Relaxed structures from a DFT study of the etch step (*O)3SiF + HCl(g) → (*O)2SiClF + *OH (HCl breaking the Si-O back bond) on amorphous SiO2 with 4.1 F per nm²

They can include metastable forms, forms that only their symmetry keeps from distorting, and reference structures, such as a clean host or a free molecule. Many lattices were held, and may come from another functional. Learned potentials proposed many of the starting structures, and made any amorphous part.

A slab (1 Cl, 6 F, 7 H, 54 O and 29 Si atoms), relaxed in r2SCAN+rVV10 with the first 34 atoms held:
97
Lattice="12.0481 0 0 -0.1842 12.0409 0 0 0 25" pbc="T T F"
H 6.495 8.504 6
H 1.397 2.37 6.221
H 5.891 4.253 6.189
H 11.44 11.547 6.236
O 0.269 11.59 6.618
O 0.771 2.226 6.933
O 8.161 3.645 7.092
H 10.634 4.226 7.212
Si 6.606 3.958 7.436
Si 6.571 8.685 7.449
Si 0.771 0.764 7.654
O 7.192 10.182 7.744
H 2.94 4.14 7.884
Si 9.444 3.98 8.027
O 5.941 2.668 8.148
O 7.549 7.546 8.092
O 5.076 8.57 8.086
O 2.237 0.405 8.21
O 6.488 5.182 8.481
O 9.145 0.083 8.704
O 11.695 0.874 8.784
O 9.067 5.368 8.81
O 3.884 10.753 8.875
O 9.703 2.679 8.951
Si 7.654 6.183 8.968
Si 7.948 10.878 9
Si 3.326 0.06 9.346
Si 10.2 1.178 9.301
Si 4.285 9.267 9.312
O 8.806 9.659 9.647
O 2.968 8.441 9.835
O 6.863 11.426 10.101
O 5.329 9.28 10.562
O 2.308 11.819 10.685
Si 2.954 4.269 9.35
O 2.982 5.867 9.494
Si 5.345 2.514 9.641
O 4.485 1.146 9.659
O 4.324 3.703 10.007
O 1.718 3.579 10.17
O 7.332 6.465 10.526
O 6.612 2.64 10.641
Si 2.865 7.022 10.588
O 10.257 1.049 10.905
Si 9.235 9.513 11.211
O 1.448 6.798 11.342
O 10.773 9.906 11.425
O 4.162 7.038 11.577
Si 1.271 3.255 11.711
Si 7.135 11.545 11.707
O 11.704 3.104 11.759
O 8.998 8.02 11.762
O 9.039 3.158 11.89
Si 4.988 8.407 11.924
Si 10.378 2.214 12.038
Si 7.539 2.54 11.961
Si 7.677 7.11 11.959
Si 2.029 0.271 12.143
O 8.3 10.506 12.082
O 7.784 0.963 12.189
O 1.988 1.89 12.222
O 0.343 11.774 12.3
O 6.427 7.988 12.525
O 1.701 4.527 12.648
Si 11.604 10.431 12.703
O 5.879 11.272 12.707
Si 1.226 6.075 12.781
O 4.023 9.248 12.904
O 8.006 5.974 13.053
O 0.567 9.23 13.094
O 6.738 3.182 13.211
O 11.742 6.118 13.342
O 2.772 11.6 13.269
O 10.433 1.516 13.48
F 4.254 2.623 13.59
O 2.028 7.057 13.817
O 10.643 10.908 13.919
Si 3.411 10.287 13.984
Si 5.673 2.619 14.279
Si 1.276 8.428 14.319
Si 5.874 11.582 14.311
Si 10.741 0.364 14.576
Si 8.424 5.904 14.601
O 6.035 1.1 14.671
Si 11.321 6.558 14.861
O 9.734 6.789 14.915
O 2.358 9.468 14.917
O 4.609 10.818 14.933
F 8.716 4.408 14.975
F 7.194 10.992 14.958
F 0.114 0.71 15.177
O 0.083 7.903 15.295
F 7.261 6.453 15.497
H 8.721 11.867 15.713
O 9.677 0.397 15.771
F 11.708 5.395 15.848
Cl 5.596 3.761 15.915
